Simulation summary

We ran PBEsol ΔSCF on r2SCAN+rVV10 geometries on a surface Cu atom (bonded to O, and to 2 C of the adsorbate; 0.4 Å below the adsorbate-free surface's top heavy atom) beside intact adsorbed Ru(EtCp)2 on clean Cu2O(111) surface (coverage 0.81 per nm²) (remark: its lab check passed, but had no case like this; another termination may be more stable; the surface is metastable, as it has a lower form; less sure for a transition metal in a compound) and found that its XPS chemical shift of Cu 2p3/2 from the substrate component is 0.49 eV.